Simulation summary

BiInS [C2/m], (40-1) surface, ending in Bi over InS | r2SCAN+rVV10 | mean in-plane tensile surface stress: 0.4 N/m
Cu2HgSiTe2Se2 [C2], Se vacancy | r2SCAN+rVV10 with HSE06 band edges | (0/-) charge transition level above the VBM: 0.80 eV | (0/-) charge transition level below the CBM: 0.04 eV
Y3Ru0.75Rh0.25 [Pnma], chemically disordered alloy | DFT (r2SCAN) | formation enthalpy: -0.3 eV/atom
Sr3V0.25Ti1.75O7 [I4/mmm], chemically disordered alloy | r2SCAN+U | mean absolute spin magnetic moment within V atomic spheres: 0.75 μ_B
enargite-type copper thiophosphate, neutral Cu vacancy, site 2a at 0 0.15 0, Cu-rich | DFT (r2SCAN) | defect formation enthalpy ΔHf: 0.4 eV
Cs3(B12H12)Cl [R-3m], (10-11) surface, outermost layer a half layer of Cs2Cl, subsurface H, from the bulk band edges | hybrid DFT (HSE06) | CBM depth below vacuum: -0.1 eV
Ba2NH [R-3m], Ba vacancy | r2SCAN with HSE06 band edges | zero-phonon transition energy for electron capture by the q = +4 defect: 1.18 eV | lattice relaxation energy for electron capture by the +4 charge state: 0.63 eV | mean phonon energy Eph for capture of an electron by the +4 charge state: 47 meV | HR factor S, lower limit (e⁻ capture, charge state +4): 13.4 | classical electron capture barrier for charge state +4: 0.12 eV | PL peak position for radiative electron capture by the +4 charge state: 0.55 eV
Sr2SiS4 [P21/m], (1 0 -1) surface, outermost layer Sr, subsurface S, from the bulk band edges | hybrid DFT (HSE06) | ionization potential: 5.1 eV
zinc-blende aluminum arsenide, Au_{i} migration, q=-1 | CCSD(T) embedded in RPA+ (remark: The region's orbitals weren't clearly set apart from the rest in both structures, so the two regions may not be alike) | activation energy for 3D migration: 0.65 eV
barium aluminum telluride BaAl2Te4 [P4/nbm], Ba vacancy, in the growth that favours it most | r2SCAN+rVV10 with HSE06 band edges | formation energy with the Fermi level at midgap: 0.87 eV
SnPO3F [P21/c], O vacancy, site 4e at 0.24 0.58 0.98 | r2SCAN+rVV10 with HSE06 band edges (remark: further charges may be stable) | (2+/0) charge transition level above the VBM: 1.49 eV | (2+/0) charge transition level below the CBM: 2.96 eV
monoclinic zirconium dioxide, pair made of a Ga-on-Zr substitution and an Al-on-Zr substitution | hybrid DFT (HSE06) | complex binding energy (EF = Ev + Eg/2, positive = bound): 0.11 eV | complex binding energy (n-type limit, EF = Ec, positive = bound): 0.11 eV | complex binding energy (neutral pair from neutral constituents, positive = bound): 1.72 eV